Calculated properties

With PBEsol, we obtain for randomly placed Al atoms on Hf sites in HfAl [Cmcm] (6.2 per 100 lattice sites, or 12% of the Hf sites) a shortest Hf–Hf distance of 2.98 angstrom, a minimum interatomic distance r_min for Hf-Al pairs of 2.77 angstrom and a shortest Al–Al distance of 2.56 angstrom.

With PBEsol, we obtain for antisite disorder in Al3Hf [I4/mmm] (D022 structure, long-range order parameter 0.75, where 1 is ordered and 0 random) a shortest Hf–Hf distance of 2.89 angstrom, a minimum interatomic distance r_min for Hf-Al pairs of 2.70 angstrom and a shortest Al–Al distance of 2.59 angstrom.